DFT results

compound  space group  case  functional  density of states N(E) averaged over approximately E_F ± 0.2 eV [states/eV per atom]
Rh2NiAl3  P4/mmm  (110) surface, 4.2 Å film  DFT-HSE06  0.468
Mg3Zr2  R-3m  (0001) surface, 12.9 Å film  v2-sregTM  1.558